Relaxed structures from a DFT study of Sn at the coincidence interface of Ru(0001) with O-terminated α-quartz SiO2(0001)

They can include metastable forms and reference structures, such as a clean host or a free molecule. Learned potentials proposed many of the starting structures, and made any amorphous part.

A periodic cell (O48Ru90Si20Sn), relaxed in r2SCAN with the first 25 atoms held:
159
Lattice="9.4652 2.342 0 -6.7608 7.0261 0 0.3336 -0.0335 25.4261" pbc="T T T"
Si 2.09 1.326 21.896
Si 6.592 3.058 21.914
Si 3.557 6.033 21.892
Si -1.089 5.077 21.99
O 6.552 4.449 22.728
O 3.452 4.636 22.679
O 1.813 2.608 22.83
O -4.709 7.048 22.891
O 6.249 1.89 23.028
O -1.665 6.231 23.013
O 3.222 7.204 22.991
O -0.812 3.856 23.058
Ru -3.401 7.061 24.588
Ru -0.599 7.055 24.646
Ru 7.449 2.318 24.739
Ru -0.624 2.4 24.715
Ru 2.076 2.408 24.726
Ru 4.856 2.367 24.683
Ru -1.95 4.682 24.677
Ru 0.694 4.678 24.705
Ru 3.458 4.68 24.659
Ru 6.185 4.686 24.655
Ru 2.101 7.044 24.679
Ru -5.979 7.071 24.673
Ru 4.692 7.06 24.674
Ru 1.766 0.838 1.288
Ru -2.318 3.183 1.298
Ru 0.406 3.182 1.323
Ru 3.12 3.186 1.304
Ru 5.811 3.21 1.31
Ru 8.525 3.183 1.296
Ru -3.658 5.542 1.264
Ru -0.957 5.547 1.286
Ru 1.754 5.525 1.278
Ru 4.466 5.53 1.276
Ru -2.297 7.864 1.275
Ru 0.403 7.869 1.327
Ru 3.091 7.878 1.308
Ru -0.948 2.416 3.439
Ru 1.771 2.417 3.429
Ru 4.462 2.418 3.421
Ru 7.175 2.429 3.437
Ru -2.309 4.764 3.412
Ru 0.417 4.765 3.421
Ru 3.115 4.761 3.43
Ru 5.808 4.769 3.449
Ru -6.352 7.109 3.437
Ru -3.642 7.101 3.422
Ru -0.948 7.103 3.432
Ru 1.76 7.095 3.43
Ru 4.471 7.101 3.421
Ru 1.774 0.865 5.571
Ru -2.291 3.212 5.565
Ru 0.42 3.21 5.566
Ru 3.122 3.212 5.577
Ru 5.822 3.209 5.581
Ru 8.533 3.209 5.578
Ru 1.765 5.549 5.571
Ru -3.642 5.551 5.585
Ru -0.939 5.552 5.562
Ru 4.47 5.556 5.564
Ru -2.29 7.888 5.563
Ru 0.413 7.889 5.561
Ru 3.122 7.894 5.572
Ru 0.432 0.102 7.714
Ru -0.931 2.44 7.693
Ru 1.777 2.433 7.704
Ru 4.477 2.434 7.691
Ru 7.183 2.436 7.684
Ru -2.278 4.781 7.705
Ru 0.407 4.777 7.709
Ru 3.131 4.785 7.703
Ru 5.826 4.78 7.714
Ru -3.631 7.112 7.713
Ru -0.935 7.117 7.716
Ru 1.767 7.127 7.703
Ru 4.482 7.115 7.705
Ru -2.294 3.217 9.817
Ru 0.431 3.197 9.818
Ru 3.138 3.244 9.828
Ru 5.848 3.207 9.791
Ru 8.526 3.238 9.82
Ru 1.775 5.57 9.813
Ru 4.486 5.558 9.835
Ru -2.271 7.887 9.835
Ru 0.399 7.902 9.817
Ru 3.129 7.894 9.808
Ru 1.81 0.869 9.853
Ru -3.631 5.552 9.865
Ru -0.936 5.586 9.885
Ru 0.369 0.065 11.809
Ru 4.419 2.444 11.847
Ru 0.484 4.726 11.823
Ru 1.71 7.146 11.831
Ru -0.869 2.445 11.864
Ru 7.278 2.441 11.902
Ru 1.838 2.455 11.878
Ru -2.308 4.741 11.903
Ru 3.015 4.808 11.91
Ru -3.528 7.1 11.909
Ru 4.439 7.229 11.912
Ru -0.931 7.108 12.124
Sn 5.785 4.715 12.344
O 8.778 2.201 13.528
O 3.368 2.514 13.629
O 1.573 4.618 13.617
O 0.51 6.98 13.619
O -2.231 7.249 13.747
O -0.76 2.442 13.812
O -2.96 3.75 13.787
O -4.889 5.513 13.85
Si -0.46 1.075 14.604
Si 4.241 1.586 14.641
Si 0.924 5.742 14.618
Si -3.948 4.587 14.78
O 5.564 2.434 15.098
O 1.032 1.221 15.183
O -0.326 5.121 15.422
O 4.621 5.873 15.631
O 2.019 6.328 15.643
O 8.046 3.016 15.829
O -2.952 5.33 15.814
O 3.469 1.243 16.015
Si 6.6 2.553 16.346
Si 1.933 1.123 16.506
Si -1.534 4.93 16.479
Si 3.282 5.846 16.526
O -1.586 3.406 17.027
O 3.017 4.334 17.007
O -0.098 8.125 17.036
O -5.089 6.728 17.184
O 6.254 3.669 17.472
O 1.586 2.272 17.596
O -1.32 5.904 17.743
O 3.409 6.773 17.838
Si 2.283 3.583 18.233
Si 7.179 4.82 18.161
Si -0.722 7.296 18.27
Si 3.897 8.189 18.435
O 1.199 4.54 18.963
O 6.151 5.679 19.048
O -1.902 8.124 18.973
O -1.13 1.88 19.123
O 2.656 8.876 19.193
O 0.449 7.016 19.34
O 3.361 3.207 19.355
O -4.311 5.699 19.446
Si 1.169 5.759 20.034
Si -0.41 0.799 20.085
Si 4.337 2.157 20.061
Si -3.536 4.475 20.159
O 2.638 6.144 20.565
O 0.971 1.345 20.721
O 5.555 2.996 20.69
O -2.096 4.891 20.76
O 3.554 1.355 21.218
O 8.064 2.755 21.304
O 0.353 5.397 21.377
O 5.061 6.306 21.397

A periodic cell (O48Ru90Si20Sn), relaxed in r2SCAN with the first 25 atoms held:
159
Lattice="9.4652 2.342 0 -6.7608 7.0261 0 0.3336 -0.0335 25.4261" pbc="T T T"
Si 2.09 1.326 21.896
Si 6.592 3.058 21.914
Si 3.557 6.033 21.892
Si -1.089 5.077 21.99
O 6.552 4.449 22.728
O 3.452 4.636 22.679
O 1.813 2.608 22.83
O -4.709 7.048 22.891
O 6.249 1.89 23.028
O -1.665 6.231 23.013
O 3.222 7.204 22.991
O -0.812 3.856 23.058
Ru -3.401 7.061 24.588
Ru -0.599 7.055 24.646
Ru 7.449 2.318 24.739
Ru -0.624 2.4 24.715
Ru 2.076 2.408 24.726
Ru 4.856 2.367 24.683
Ru -1.95 4.682 24.677
Ru 0.694 4.678 24.705
Ru 3.458 4.68 24.659
Ru 6.185 4.686 24.655
Ru 2.101 7.044 24.679
Ru -5.979 7.071 24.673
Ru 4.692 7.06 24.674
Ru 1.766 0.833 1.287
Ru -2.316 3.178 1.3
Ru 0.405 3.177 1.323
Ru 3.117 3.181 1.302
Ru 5.808 3.203 1.316
Ru 8.525 3.176 1.296
Ru -3.658 5.539 1.264
Ru -0.959 5.541 1.286
Ru 1.755 5.519 1.276
Ru 4.464 5.524 1.276
Ru -2.298 7.859 1.278
Ru 0.402 7.864 1.326
Ru 3.089 7.871 1.309
Ru -0.947 2.405 3.445
Ru 1.768 2.405 3.427
Ru 4.46 2.405 3.425
Ru 7.173 2.415 3.443
Ru -2.309 4.751 3.415
Ru 0.414 4.751 3.42
Ru 5.804 4.754 3.429
Ru -6.352 7.095 3.434
Ru -3.645 7.09 3.427
Ru -0.948 7.092 3.431
Ru 1.76 7.081 3.427
Ru 4.465 7.088 3.42
Ru 3.114 4.749 3.451
Ru 1.769 0.84 5.569
Ru -2.293 3.191 5.561
Ru 0.416 3.19 5.583
Ru 3.12 3.19 5.571
Ru 5.816 3.189 5.592
Ru 8.528 3.185 5.567
Ru -3.646 5.535 5.562
Ru -0.942 5.531 5.564
Ru 1.765 5.528 5.57
Ru 4.468 5.533 5.569
Ru -2.291 7.87 5.562
Ru 0.41 7.871 5.562
Ru 3.117 7.869 5.59
Ru -0.933 2.412 7.703
Ru 1.772 2.401 7.694
Ru 4.482 2.405 7.703
Ru 7.171 2.412 7.706
Ru 0.41 4.749 7.696
Ru 3.127 4.749 7.721
Ru 5.83 4.738 7.698
Ru -2.278 4.75 7.699
Ru -6.332 7.092 7.711
Ru -3.631 7.094 7.713
Ru -0.946 7.094 7.715
Ru 1.765 7.097 7.696
Ru 4.481 7.091 7.705
Ru -2.279 3.177 9.81
Ru 0.419 3.174 9.818
Ru 3.14 3.216 9.831
Ru 8.533 3.194 9.814
Ru -3.617 5.544 9.837
Ru 1.785 5.523 9.794
Ru 4.472 5.507 9.807
Ru 3.116 7.846 9.809
Ru 0.394 7.872 9.833
Ru 1.816 0.826 9.851
Ru 5.815 3.171 9.889
Ru -0.939 5.558 9.855
Ru -2.296 7.864 9.883
Ru 1.734 2.381 11.844
Ru 0.438 4.696 11.819
Ru -6.374 7.059 11.807
Ru -0.911 2.417 11.872
Ru 4.475 2.441 11.921
Ru 7.276 2.423 11.885
Ru -2.278 4.65 11.859
Ru 5.905 4.78 11.915
Ru 1.706 7.11 11.854
Ru 4.468 7.144 11.852
Ru -0.846 7.075 11.988
Ru -3.717 6.967 12.061
Sn 3.155 4.798 12.454
O -2.279 7.915 13.427
O 8.889 2.151 13.578
O -2.984 3.701 13.596
O 0.436 6.981 13.65
O -4.562 5.778 13.69
O -0.799 2.376 13.834
O 1.408 4.553 13.761
O 3.732 3.246 13.869
Si -0.347 1.046 14.619
Si -3.804 4.663 14.619
Si 4.419 2.03 14.669
Si 0.896 5.801 14.676
O 1.189 1.267 15.095
O 5.886 2.496 15.133
O 4.641 6.075 15.459
O -0.238 5.222 15.634
O 2.081 6.417 15.576
O -2.819 5.393 15.663
O 3.612 1.489 15.946
O 8.32 2.972 15.966
Si 2.072 1.321 16.44
Si 6.841 2.555 16.439
Si 3.373 6.03 16.453
Si -1.524 5.017 16.555
O -1.6 3.495 17.077
O 3.223 4.543 17.053
O 0.01 8.12 17.111
O -4.836 6.991 17.27
O 1.648 2.538 17.421
O 6.407 3.672 17.527
O 3.516 7.03 17.695
O -1.441 6.012 17.817
Si 2.351 3.778 18.181
Si 7.199 4.907 18.221
Si -0.758 7.38 18.325
Si -5.483 6.053 18.402
O 1.229 4.742 18.845
O 4.821 1.269 18.899
O 6.093 5.757 19.021
O 2.662 9.039 19.07
O -1.117 2.055 19.236
O 3.294 3.308 19.391
O -4.334 5.788 19.512
O 0.336 7.102 19.476
Si 1.149 5.834 20.046
Si -0.419 0.87 20.086
Si 4.296 2.249 20.059
Si -3.56 4.53 20.169
O 2.624 6.205 20.571
O 0.966 1.357 20.736
O 5.528 3.049 20.707
O -2.108 4.913 20.762
O 3.542 1.381 21.187
O 8.046 2.737 21.263
O 0.362 5.331 21.358
O 5.057 6.307 21.393

A periodic cell (O48Ru90Si20Sn), relaxed in r2SCAN with the first 25 atoms held:
159
Lattice="9.4652 2.342 0 -6.7608 7.0261 0 0.3336 -0.0335 25.4261" pbc="T T T"
Si 2.09 1.326 21.896
Si 6.592 3.058 21.914
Si 3.557 6.033 21.892
Si -1.089 5.077 21.99
O 6.552 4.449 22.728
O 3.452 4.636 22.679
O 1.813 2.608 22.83
O -4.709 7.048 22.891
O 6.249 1.89 23.028
O -1.665 6.231 23.013
O 3.222 7.204 22.991
O -0.812 3.856 23.058
Ru -3.401 7.061 24.588
Ru -0.599 7.055 24.646
Ru 7.449 2.318 24.739
Ru -0.624 2.4 24.715
Ru 2.076 2.408 24.726
Ru 4.856 2.367 24.683
Ru -1.95 4.682 24.677
Ru 0.694 4.678 24.705
Ru 3.458 4.68 24.659
Ru 6.185 4.686 24.655
Ru 2.101 7.044 24.679
Ru -5.979 7.071 24.673
Ru 4.692 7.06 24.674
Ru 1.761 0.834 1.284
Ru -2.32 3.178 1.302
Ru 0.4 3.174 1.321
Ru 3.113 3.179 1.302
Ru 5.805 3.201 1.316
Ru 8.522 3.175 1.296
Ru -3.662 5.538 1.264
Ru -0.963 5.541 1.285
Ru 1.751 5.517 1.279
Ru 4.46 5.524 1.28
Ru -2.303 7.859 1.278
Ru 0.397 7.862 1.327
Ru 3.085 7.87 1.309
Ru -0.957 2.399 3.44
Ru 1.76 2.402 3.449
Ru 4.448 2.401 3.427
Ru 7.164 2.411 3.446
Ru -2.32 4.749 3.417
Ru 3.101 4.746 3.433
Ru 0.404 4.75 3.421
Ru 5.796 4.753 3.431
Ru -6.362 7.095 3.432
Ru -3.654 7.089 3.425
Ru -0.959 7.089 3.433
Ru 1.748 7.078 3.434
Ru 4.457 7.084 3.423
Ru 1.755 0.837 5.576
Ru -2.314 3.185 5.564
Ru 0.398 3.183 5.571
Ru 3.104 3.184 5.572
Ru 5.804 3.183 5.58
Ru 8.512 3.181 5.579
Ru -3.662 5.526 5.566
Ru -0.958 5.529 5.568
Ru 1.748 5.521 5.585
Ru 4.455 5.531 5.57
Ru -2.307 7.867 5.582
Ru 0.394 7.864 5.568
Ru 3.101 7.861 5.577
Ru -0.966 2.395 7.691
Ru 1.749 2.398 7.716
Ru 4.463 2.393 7.703
Ru 7.159 2.407 7.716
Ru -2.3 4.743 7.709
Ru 5.799 4.732 7.715
Ru 0.388 4.753 7.692
Ru 3.107 4.753 7.708
Ru -6.366 7.085 7.692
Ru -3.638 7.082 7.705
Ru -0.974 7.094 7.72
Ru 1.74 7.082 7.709
Ru 4.461 7.078 7.714
Ru 1.784 0.801 9.789
Ru -2.31 3.17 9.822
Ru 0.374 3.179 9.774
Ru 3.126 3.196 9.796
Ru 8.518 3.201 9.837
Ru 1.764 5.507 9.84
Ru 3.099 7.844 9.799
Ru 0.372 7.857 9.844
Ru 5.798 3.153 9.882
Ru -3.65 5.541 9.858
Ru 4.445 5.505 9.863
Ru -0.965 5.551 9.855
Ru -2.327 7.866 9.91
Ru 0.419 4.74 11.838
Ru -6.433 7.004 11.832
Ru 1.713 7.098 11.838
Ru -0.972 2.403 11.911
Ru 7.232 2.431 11.891
Ru -2.311 4.664 11.864
Ru 5.844 4.78 11.9
Ru 4.422 7.125 11.853
Ru 4.458 2.518 11.97
Ru 3.034 4.777 11.962
Ru -0.863 7.019 12.019
Sn 1.732 2.299 12.112
Ru -3.67 6.942 12.085
O -2.177 7.971 13.421
O -3.071 3.673 13.549
O 1.562 4.621 13.64
O 0.457 6.965 13.647
O 2.145 9.161 13.623
O -4.57 5.772 13.714
O 4.007 3.356 13.826
O -0.941 2.34 13.903
Si -3.752 4.686 14.623
Si 1.038 5.8 14.634
Si -0.356 1.044 14.652
Si 4.537 2.096 14.672
O 1.198 1.348 15.057
O 6.008 2.455 15.196
O -2.607 5.418 15.496
O 2.227 6.464 15.49
O 4.803 6.158 15.625
O -0.022 5.156 15.654
O 3.633 1.558 15.888
O 8.423 2.945 16.05
Si 2.101 1.36 16.398
Si 6.935 2.551 16.512
Si -1.388 5.016 16.483
Si 3.44 6.076 16.473
O -1.551 3.513 17.046
O 3.243 4.588 17.058
O -4.808 7.006 17.207
O 0.108 8.13 17.201
O 1.683 2.557 17.404
O 6.467 3.696 17.555
O -1.385 6.026 17.741
O 3.474 7.08 17.724
Si -2.234 2.625 18.215
Si 2.372 3.801 18.171
Si -0.74 7.372 18.341
Si -5.48 6.113 18.375
O 1.239 4.746 18.842
O 4.816 1.254 18.887
O 6.107 5.832 18.974
O 2.67 9.134 19.023
O -1.109 2.144 19.273
O 3.312 3.314 19.378
O -4.343 5.843 19.503
O 0.296 7.076 19.539
Si 4.299 2.242 20.049
Si -0.422 0.923 20.081
Si -3.568 4.575 20.149
Si 1.147 5.816 20.061
O 2.615 6.207 20.58
O 0.965 1.379 20.745
O 5.529 3.038 20.706
O -2.118 4.946 20.763
O 3.538 1.38 21.178
O 8.044 2.754 21.247
O 0.373 5.283 21.368
O 5.047 6.317 21.36

A periodic cell (O48Ru90Si20Sn), relaxed in r2SCAN with the first 25 atoms held:
159
Lattice="9.4652 2.342 0 -6.7608 7.0261 0 0.3336 -0.0335 25.4261" pbc="T T T"
Si 2.09 1.326 21.896
Si 6.592 3.058 21.914
Si 3.557 6.033 21.892
Si -1.089 5.077 21.99
O 6.552 4.449 22.728
O 3.452 4.636 22.679
O 1.813 2.608 22.83
O -4.709 7.048 22.891
O 6.249 1.89 23.028
O -1.665 6.231 23.013
O 3.222 7.204 22.991
O -0.812 3.856 23.058
Ru -3.401 7.061 24.588
Ru -0.599 7.055 24.646
Ru 7.449 2.318 24.739
Ru -0.624 2.4 24.715
Ru 2.076 2.408 24.726
Ru 4.856 2.367 24.683
Ru -1.95 4.682 24.677
Ru 0.694 4.678 24.705
Ru 3.458 4.68 24.659
Ru 6.185 4.686 24.655
Ru 2.101 7.044 24.679
Ru -5.979 7.071 24.673
Ru 4.692 7.06 24.674
Ru 1.762 0.834 1.284
Ru -2.32 3.179 1.301
Ru 0.401 3.178 1.322
Ru 3.115 3.18 1.304
Ru 5.805 3.203 1.317
Ru 8.521 3.177 1.296
Ru -3.662 5.541 1.26
Ru -0.963 5.543 1.286
Ru 1.752 5.52 1.278
Ru 4.46 5.526 1.279
Ru -2.304 7.858 1.273
Ru 0.399 7.864 1.326
Ru 3.087 7.873 1.31
Ru -0.957 2.407 3.441
Ru 1.762 2.405 3.427
Ru 4.449 2.404 3.427
Ru 7.165 2.414 3.441
Ru 3.104 4.748 3.436
Ru -2.318 4.755 3.412
Ru 0.404 4.756 3.425
Ru 5.795 4.758 3.428
Ru -6.359 7.098 3.431
Ru -3.653 7.093 3.442
Ru -0.957 7.093 3.426
Ru 1.749 7.084 3.433
Ru 4.457 7.09 3.42
Ru 1.756 0.847 5.574
Ru -2.308 3.191 5.56
Ru 0.398 3.194 5.565
Ru 3.106 3.191 5.58
Ru 5.804 3.194 5.576
Ru 8.51 3.189 5.56
Ru -3.659 5.533 5.564
Ru -0.957 5.536 5.577
Ru 1.751 5.53 5.573
Ru 4.453 5.533 5.566
Ru -2.306 7.874 5.571
Ru 0.397 7.872 5.565
Ru 3.105 7.874 5.586
Ru 0.399 0.072 7.691
Ru -0.958 2.415 7.7
Ru 1.754 2.418 7.686
Ru 4.46 2.416 7.712
Ru 7.154 2.414 7.705
Ru 3.113 4.746 7.722
Ru 5.803 4.749 7.713
Ru -2.295 4.754 7.693
Ru 0.384 4.764 7.707
Ru -3.652 7.096 7.722
Ru -0.958 7.099 7.707
Ru 1.752 7.109 7.713
Ru 4.448 7.085 7.694
Ru 1.768 0.861 9.791
Ru -2.305 3.193 9.828
Ru 0.388 3.188 9.805
Ru 8.504 3.21 9.806
Ru -3.662 5.518 9.799
Ru 1.772 5.536 9.822
Ru -2.295 7.876 9.846
Ru 0.381 7.869 9.848
Ru 3.13 7.874 9.819
Ru 3.123 3.191 9.864
Ru 5.803 3.181 9.88
Ru 4.45 5.524 9.852
Ru -0.977 5.575 9.868
Ru 0.328 0.058 11.817
Ru 0.427 4.719 11.798
Ru 1.731 7.111 11.837
Ru -0.913 2.432 11.873
Ru 7.269 2.429 11.886
Ru 1.721 2.452 11.871
Ru -2.301 4.675 11.912
Ru 3.052 4.743 11.926
Ru 5.827 4.832 11.9
Ru 4.401 7.105 11.907
Ru 4.487 2.555 11.974
Ru -0.806 7.068 12.035
Sn -3.68 7.083 12.192
O -2.019 8.1 13.543
O 8.829 2.199 13.587
O -3.007 3.524 13.59
O 1.516 4.454 13.558
O 0.586 6.887 13.635
O -0.686 2.424 13.838
O 3.994 3.443 13.774
O 4.535 7.597 13.904
Si -0.279 1.076 14.621
Si 1.084 5.654 14.593
Si 4.572 2.254 14.709
Si -3.813 4.413 14.699
O 1.291 1.217 15.037
O 6.004 2.72 15.244
O -2.692 5.318 15.466
O 2.329 6.178 15.458
O -0.067 5.121 15.574
O 4.943 5.827 15.817
O 3.665 1.693 15.918
O 8.453 3.046 16.019
Si 2.146 1.363 16.401
Si -1.423 5.011 16.43
Si 6.979 2.637 16.52
Si 3.504 5.942 16.535
O -1.535 3.534 17.071
O 0.107 8.169 17.107
O 3.276 4.538 17.269
O -4.698 7.034 17.257
O 1.619 2.555 17.368
O -1.388 6.078 17.639
O 3.479 7.128 17.622
O 6.556 3.683 17.667
Si -2.193 2.661 18.261
Si 2.309 3.721 18.253
Si -5.468 6.124 18.349
Si -0.71 7.395 18.267
O 4.864 1.25 18.896
O 1.175 4.667 18.911
O 6.114 5.844 18.993
O 2.675 9.171 18.971
O -1.058 2.215 19.325
O 0.355 7.067 19.434
O 3.2 3.17 19.463
O -4.385 5.822 19.52
Si -0.414 0.932 20.068
Si 4.3 2.183 20.081
Si 1.145 5.815 20.055
Si -3.575 4.581 20.166
O 2.627 6.186 20.563
O 0.975 1.354 20.745
O 5.497 3.037 20.731
O -2.117 4.957 20.763
O 3.562 1.308 21.217
O 8.031 2.749 21.214
O 0.364 5.364 21.389
O 5.055 6.318 21.384

A periodic cell (O48Ru90Si20Sn), relaxed in r2SCAN with the first 25 atoms held:
159
Lattice="9.4652 2.342 0 -6.7608 7.0261 0 0.3336 -0.0335 25.4261" pbc="T T T"
Si 2.09 1.326 21.896
Si 6.592 3.058 21.914
Si 3.557 6.033 21.892
Si -1.089 5.077 21.99
O 6.552 4.449 22.728
O 3.452 4.636 22.679
O 1.813 2.608 22.83
O -4.709 7.048 22.891
O 6.249 1.89 23.028
O -1.665 6.231 23.013
O 3.222 7.204 22.991
O -0.812 3.856 23.058
Ru -3.401 7.061 24.588
Ru -0.599 7.055 24.646
Ru 7.449 2.318 24.739
Ru -0.624 2.4 24.715
Ru 2.076 2.408 24.726
Ru 4.856 2.367 24.683
Ru -1.95 4.682 24.677
Ru 0.694 4.678 24.705
Ru 3.458 4.68 24.659
Ru 6.185 4.686 24.655
Ru 2.101 7.044 24.679
Ru -5.979 7.071 24.673
Ru 4.692 7.06 24.674
Ru 1.757 0.832 1.288
Ru -2.325 3.176 1.301
Ru 0.395 3.176 1.324
Ru 3.109 3.179 1.305
Ru 5.8 3.2 1.311
Ru 8.514 3.175 1.295
Ru -3.667 5.538 1.262
Ru -0.969 5.541 1.284
Ru 1.746 5.519 1.279
Ru 4.455 5.526 1.278
Ru -2.307 7.858 1.278
Ru 0.393 7.863 1.324
Ru 3.079 7.872 1.31
Ru -0.973 2.401 3.441
Ru 1.749 2.402 3.429
Ru 4.439 2.4 3.426
Ru -2.331 4.747 3.42
Ru 3.091 4.747 3.433
Ru 0.39 4.752 3.422
Ru 5.785 4.753 3.427
Ru -6.373 7.094 3.432
Ru -3.665 7.088 3.431
Ru -0.97 7.091 3.426
Ru 1.737 7.081 3.429
Ru 4.446 7.085 3.425
Ru 7.15 2.41 3.461
Ru 1.74 0.839 5.572
Ru -2.331 3.184 5.578
Ru 0.382 3.186 5.566
Ru 3.083 3.185 5.567
Ru 5.781 3.183 5.58
Ru 8.493 3.182 5.568
Ru -3.682 5.53 5.567
Ru -0.977 5.524 5.566
Ru 1.731 5.522 5.569
Ru 4.432 5.535 5.568
Ru -2.327 7.867 5.582
Ru 0.375 7.865 5.567
Ru 3.084 7.868 5.59
Ru 0.39 0.063 7.692
Ru -0.985 2.41 7.688
Ru 1.724 2.395 7.712
Ru 4.417 2.387 7.71
Ru 7.126 2.404 7.719
Ru -2.329 4.738 7.71
Ru 0.358 4.747 7.706
Ru 3.081 4.743 7.716
Ru 5.773 4.749 7.691
Ru -3.673 7.096 7.732
Ru -1 7.087 7.69
Ru 1.726 7.093 7.694
Ru 4.425 7.089 7.718
Ru -2.343 3.152 9.836
Ru 0.346 3.169 9.815
Ru 5.737 3.175 9.802
Ru 8.489 3.197 9.778
Ru 1.726 5.522 9.814
Ru 4.404 5.524 9.845
Ru 0.34 7.843 9.786
Ru 3.057 7.871 9.823
Ru 1.754 0.825 9.873
Ru 3.086 3.195 9.854
Ru -3.688 5.538 9.856
Ru -1.005 5.557 9.852
Ru -2.336 7.863 9.917
Ru 1.701 2.417 11.85
Ru 0.369 4.703 11.805
Ru 1.68 7.065 11.849
Ru -0.939 2.417 11.905
Ru -2.314 4.649 11.866
Ru 2.978 4.756 11.909
Ru 5.736 4.849 11.916
Ru -6.406 7.047 11.854
Ru 4.402 7.127 11.86
Ru 4.34 2.502 11.983
Ru -0.911 7.019 12.046
Sn 7.072 2.469 12.12
Ru -3.766 6.987 12.067
O -2.301 7.893 13.448
O 1.522 4.481 13.547
O -3.032 3.583 13.567
O -4.474 5.715 13.697
O 0.501 6.878 13.673
O 2.605 9.168 13.757
O -0.747 2.352 13.869
O 3.889 3.263 13.862
Si -3.661 4.647 14.627
Si 1.107 5.675 14.597
Si -0.152 1.104 14.698
Si 4.51 2.034 14.687
O 6.035 2.416 15.094
O 1.33 1.511 15.194
O -2.472 5.392 15.426
O 2.374 6.3 15.361
O 0.102 5.084 15.701
O 4.928 6.17 15.703
O 3.755 1.531 16.017
O 8.45 2.999 16.002
Si 6.958 2.581 16.427
Si 2.215 1.374 16.523
Si -1.303 5.011 16.48
Si 3.515 6.038 16.461
O -1.505 3.53 17.076
O 3.318 4.573 17.106
O -4.77 6.981 17.237
O 0.128 8.184 17.172
O 6.459 3.732 17.452
O 1.792 2.526 17.569
O -1.345 6.069 17.696
O 3.429 7.09 17.672
Si -2.233 2.612 18.19
Si 2.433 3.838 18.244
Si -0.728 7.424 18.308
Si -5.485 6.084 18.376
O 1.268 4.79 18.844
O 4.809 1.286 18.864
O 6.107 5.803 18.968
O 2.676 9.109 19.036
O -1.132 2.095 19.256
O 3.354 3.401 19.481
O -4.356 5.794 19.504
O 0.294 7.118 19.519
Si -0.42 0.904 20.085
Si 4.308 2.249 20.06
Si -3.565 4.54 20.149
Si 1.143 5.862 20.058
O 2.61 6.247 20.59
O 0.966 1.379 20.741
O 5.561 3.018 20.695
O -2.118 4.924 20.764
O 3.541 1.372 21.174
O 8.058 2.753 21.269
O 0.363 5.316 21.358
O 5.052 6.286 21.362
